Computed values

Formula	Space group	Functional	net spin moment [μB per atom]
LiBaCd3P3	R3m	r2SCAN+rVV10	0.00
CdIr4Y	F-43m, No. 216	r2SCAN	0.00